DFT results

cubic thallium arsenide TlAs(110) slab [F-43m], t$_{film}$ = 6.7 Å by PBE → γ$_{surf}$ 0.3 J m⁻²
CsGaS$_2$-mC16(001) slab, t$_{film}$ = 11.0 Å by MACE-MPA-0 (machine-learned potential) → γ$_{surf}$ 0.4 J m⁻²
delta-TiH2 [Fm-3m], (111) surface, 10.2 Å film by MACE-MPA-0 (machine-learned potential) → γ$_{surf}$ 1.4 J m⁻²
trigonal InGaPAs(11-20) slab [P3m1], t$_{film}$ = 6.1 Å by r²SCAN (remark: doubtful: it includes the strain energy of another functional's geometry) → γ$_{surf}$ 0.6 J m⁻²
orthorhombic CoPtNiAl$_3$ intermetallic [Amm2], (010) slab, t$_{film}$ = 8.2 Å by SevenNet-l3i5 (machine-learned potential) → γ$_{surf}$ 1.2 J m⁻²
InAl2Sb3 [P3m1], (11-20) surface, 6.7 Å film by LDA (remark: doubtful: it includes the strain energy of another functional's geometry) → γ$_{surf}$ 0.7 J m⁻²
tetragonal Ti$_4$CN(100) slab [I-4m2], t$_{film}$ = 4.2 Å by vdW-DF-cx (remark: doubtful: it includes the strain energy of another functional's geometry) → γ$_{surf}$ 2.3 J m⁻²
β-Ge3N4 [P63/m], (0001) surface, 6.2 Å film by BLYP (remark: doubtful: it includes the strain energy of another functional's geometry) → γ$_{surf}$ 1.7 J m⁻²
B20 CoSi(001) slab [P2$_1$3], t$_{film}$ = 4.4 Å by LDA → γ$_{surf}$ 2.3 J m⁻²
rhombohedral PtAgCu$_3$ intermetallic [R3m], (11-20) slab, t$_{film}$ = 6.8 Å by SevenNet-0 (machine-learned potential) → γ$_{surf}$ 1.4 J m⁻²
tetragonal barium manganese germanide BaMnGe(100) slab [P4/nmm], t$_{film}$ = 9.9 Å by r²SCAN (remark: doubtful: it includes the strain energy of another functional's geometry) → γ$_{surf}$ 1.1 J m⁻²
Sc2Ni2Sn [P4/mbm], (100) surface, 7.1 Å film by PET-OMat-S (machine-learned potential) → γ$_{surf}$ 1.3 J m⁻²
rock-salt KF(001) slab, t$_{film}$ = 10.6 Å by WC (remark: doubtful: it includes the strain energy of another functional's geometry) → γ$_{surf}$ 0.2 J m⁻²
tetragonal indium lithium oxide InLiO(110) slab [P4/mmm], t$_{film}$ = 8.3 Å by LDA → γ$_{surf}$ 0.6 J m⁻²
rutile VO$_2$(100) slab, t$_{film}$ = 11.3 Å by r²SCAN (remark: doubtful: it includes the strain energy of another functional's geometry) → γ$_{surf}$ 0.7 J m⁻²
Ti3CN2 [Immm], (001) surface, 18.2 Å film by PBE → γ$_{surf}$ 2.6 J m⁻²
monoclinic scandium aluminum oxide ScAlO$_3$(001) slab [C2/m], t$_{film}$ = 17.3 Å by PBEsol (remark: doubtful: it includes the strain energy of another functional's geometry) → γ$_{surf}$ 1.7 J m⁻²
LiP5 [Pna21], (100) surface, 15.7 Å film by LDA (remark: doubtful: it includes the strain energy of another functional's geometry) → γ$_{surf}$ 0.8 J m⁻²
NbSi2C3 [P3m1], (11-20) surface, 4.7 Å film by r²SCAN (remark: doubtful: it includes the strain energy of another functional's geometry) → γ$_{surf}$ 2.2 J m⁻²
CaNiGeH [P4/nmm], (100) surface, 7.9 Å film by PBE (remark: doubtful: it includes the strain energy of another functional's geometry) → γ$_{surf}$ 0.9 J m⁻²
trigonal indium gallium aluminum antimonide In$_2$GaAlSb$_4$(11-20) slab [P3m1], t$_{film}$ = 4.5 Å by MACE-MPA-0 (machine-learned potential) → γ$_{surf}$ 0.3 J m⁻²
B1 CdO(110) slab, t$_{film}$ = 10.0 Å by MACE-MPA-0 (machine-learned potential) → γ$_{surf}$ 1.1 J m⁻² [experimental value: CdO (Fm-3m): mean surface energy 0.5 J/m² (rough surface enthalpy from heat of dissolution of powder, heat of solution calorimetry)]
orthorhombic Ti$_2$Pd$_3$ intermetallic [Cmcm], (001) slab, t$_{film}$ = 6.9 Å by PBE → γ$_{surf}$ 1.5 J m⁻²
cubic palladium silicide PdSi(001) slab [P2$_1$3], t$_{film}$ = 7.2 Å by MACE-MPA-0 (machine-learned potential) → γ$_{surf}$ 0.7 J m⁻²